- Sc4Al3N7 (R-3m): r2SCAN meta-GGA V/N 10.1 Å3/atom
- ordered CdS0.5Se0.5 (P3m1): PET-OMAD-S (machine-learned potential) V/N 26.4 Å3/atom